First-principles data

* 39R-SiC, +2.25% uniaxial strain along [0001], other dimensions held: GFN1-xTB (tight binding) conduction-band effective mass 0.64 m_e; vs measured: unstrained SiC (alpha, wurtzite, P63mc): electron mass 0.6 m_e (300 K)
* trigonal Ge2 S5 Sc2 (P-3m1, No. 164): rVV10 conduction-band effective mass 0.38 m_e
* orthorhombic Ge2 O8 Si1 Sn1 (Immm, No. 71), +3% uniaxial strain along [001]: PBE+D3 conduction-band effective mass 0.25 m_e
* Ga2AlN3 (Cm), +1.5% uniaxial strain along [100]: PBEsol conduction-band effective mass 0.21 m_e
* hexagonal Al1 As1 B1 N1 (P-6m2, No. 187): r²SCAN+SOC conduction-band effective mass 0.26 m_e
* Ge1 Pb3 S1 Se2 Te1, freestanding sheet: GLLB-SC (remark: doubtful) conduction-band effective mass 0.16 m_e
* cubic Ag1 Al5 S8 (F-43m, No. 216), at 12 GPa: PBE conduction-band effective mass 0.28 m_e
* monoclinic As1 Ba1 Cl1 Mn1 (Cm, No. 8): rev-vdW-DF2 conduction-band effective mass 0.88 m_e
* TiGe3O8 (C2/m), -1% biaxial strain in the (010) plane: PBEsol conduction-band effective mass 1.25 m_e
* InScAl2O6 (I-42m): PBE conduction-band effective mass 0.54 m_e
* tetragonal Ba2 O6 Ti1 Zr1 (P4/mmm, No. 123), -2% uniaxial strain along [001]: PBEsol conduction-band effective mass 0.58 m_e
* tetragonal Cd1 O4 Pb3 (P4mm, No. 99): PBE+D3(BJ) conduction-band effective mass 0.50 m_e
* trigonal Mg1 Se2 Zn1 (P3m1, No. 156), +2.25% uniaxial strain along [11-20], other dimensions held: RPBE+D3 conduction-band effective mass 0.14 m_e
* trigonal Ga1 N3 Sc1 Y1 (P3m1, No. 156): PBEsol conduction-band effective mass 0.35 m_e
* monoclinic In3 N6 Sc1 Y2 (C2, No. 5): r2SCAN conduction-band effective mass 0.19 m_e
* tetragonal Ba3 O9 Sn1 Ti2 (P4/mmm, No. 123): r2SCAN conduction-band effective mass 0.71 m_e
* trigonal S2 Se3 Te1 Zn6 (P3m1, No. 156), +4.5% shear strain between [0001] and [1-100]: PBEsol (remark: doubtful: the gap is so narrow that the bands may be inverted) conduction-band effective mass 0.11 m_e
* rhombohedral Al1 O6 Sc3 (R3, No. 146), +3% uniaxial strain along [0001], other dimensions held: PBE (remark: doubtful) conduction-band effective mass 2.65 m_e
* Mo2S3Te (P3m1), -4.5% biaxial strain in the (0001) plane, other dimensions held: r²SCAN+D3(BJ) conduction-band effective mass 0.48 m_e
* rhombohedral Al1 As1 Cl1 Cu1 (R3m, No. 160), +2.4% biaxial strain in the (0001) plane: PBEsol+U conduction-band effective mass 0.19 m_e
* Pb2NiWO6 (I4/m): mBJ conduction-band effective mass 2.38 m_e
* tetragonal Ag1 In2 Li1 S4 (I-4, No. 82): WC conduction-band effective mass 0.18 m_e
* monoclinic Ga2 In1 P3 (Cm, No. 8): r2SCAN conduction-band effective mass 0.22 m_e
* Sr2HfSnO6 (C2/m): optB88-vdW conduction-band effective mass 0.47 m_e